Computed values

Compound & Space group & Case & Theory & Remark & net magnetic moment μ [μB per atom] \\
\hline
Hf2CrN3 & Immm, #71 & - & WC & - & 0.38 \\
ErAu4 & I4/m, #87 & - & r2SCAN meta-GGA & - & 0.58 \\
Co5GaC2 & Immm, #71 & - & DFT (PBEsol) & not the ground state & 0.10 \\
ordered MnAs0.5Sb0.5 (11-20) surface & P-6m2, #187 & 3.7-Å-thick slab & PBEsol+SOC & - & 1.65 \\
MnFe2Co & Pmm2 & (110) surface, 10.2 Å film & DFT (PBEsol) & - & 2.04 \\
EuZn2SiGe & Cmcm, #63 & - & HSE06 hybrid DFT & - & 1.40 \\
Na3CrO4 & - & (100)-oriented film, approximately 10 Å thick, indexed in the unit cell of the ordered structure & r2SCAN meta-GGA & - & 0.12 \\
Mg3Tb & Fm-3m & (110) surface, 5.1 Å film & PBEsol+SOC & - & 1.45 \\
Mn3Co (1 1 0) surface & Fm-3m, #225 & 6.0-Å-thick slab & DFT (PBEsol) & doubtful & 1.11 \\
ZrVS4 (0 1 0) surface & Pc, #7 & 18.1-Å-thick slab & HSE06 hybrid DFT & - & 0.17 \\
Co2PdNi & P-6m2 & - & r2SCAN meta-GGA & - & 1.23 \\
SrAgVTe3 (0 1 0) surface & P2_1/m, #11 & 6.3-Å-thick slab & DFT (PBEsol) & - & 0.10 \\
Pt7Ni2 & - & (11-20) film, about 7 Å thick ({211} on the underlying cubic axes) & DFT-LDA & - & 0.32 \\
FeGa2Al6 & - & (10-10)-oriented film, around 12 Å in thickness, indices relative to the ordered structure's axes, outermost Al exchanged for In & DFT (PBEsol) & - & 0.04 \\
Nb5Cr4Fe (1 1 0) surface & P4/mmm, #123 & 8.6-Å-thick slab & HSE03 & - & 0.76 \\
MnCu3Al4 (1 1 0) surface & P4/mmm, #123 & 6.2-Å-thick slab & HISS & - & 0.48 \\
K2PuCl6 & C2/m, #12 & - & BEEF-vdW & - & 0.44 \\
Fe3Sn & Pm-3m & (111) surface, 8.6 Å film & DFT-LDA & - & 1.70 \\
Ca2MnTaO6 & P2_1/m, #11 & - & r2SCAN meta-GGA & - & 0.40 \\
CoPt4Ni & P4/mmm & (110) surface, 7.7 Å film & r2SCAN meta-GGA & - & 0.76 \\
FeCo2Ni & P4mm & (110) surface, 5.2 Å film & BEEF-vdW & - & 1.71 \\
VPt4S3Se7 & Cm, #8 & two-dimensional structure, 1L & r2SCAN meta-GGA & - & 0.07 \\
Fe2Co3 & - & (0001) film, about 10 Å thick ({111} on the underlying cubic axes) & HISS & not the ground state & 2.25 \\
Co4Pt3Ni (0 1 0) surface & Immm, #71 & 9.3-Å-thick slab & HSE06 hybrid DFT & doubtful: the cells may be in different spin or electronic states, so their differences needn't come from the stated change & 1.30 \\
CoNi3Cu2 (1 0 0) surface & Pmn2_1, #31 & 7.4-Å-thick slab & DFT (PBEsol) & - & 0.57 \\
Sc2MnRh3 (11-20) surface & P-3m1, #164 & 8.8-Å-thick slab & r2SCAN meta-GGA & - & 0.75 \\
RbLiRhF6 (11-20) surface & P312, #149 & 7.9-Å-thick slab & DFT (PBEsol) & - & 0.11 \\
MnGa3 (1 0 0) surface & P4_2/mnm, #136 & 6.2-Å-thick slab & HSE06 hybrid DFT & - & 0.82 \\
Zr2VCu3 & R-3m, #166 & - & LAK & - & 0.16 \\
MnFe2PtNi2 (1 1 0) surface & P4mm, #99 & 3.7-Å-thick slab & DFT (PBEsol) & not the ground state & 1.94 \\
HfTa2Nb2 & - & (0001) film, about 10 Å thick (on the ordered crystal's own axes), with V for the outermost Ta & HSE06 hybrid DFT & - & 0.32 \\
V4FeGe3 (1 0 1) surface & I4/mcm, #140 & 8.5-Å-thick slab & BEEF-vdW & - & 0.28 \\